Calculated properties

Crystal	Space group	Functional	Directionally averaged hole effective mass (harmonic mean) [m_0]
tetragonal ordered In₀.₅Al₀.₅P	P-4m2	DFT (PBE)	0.244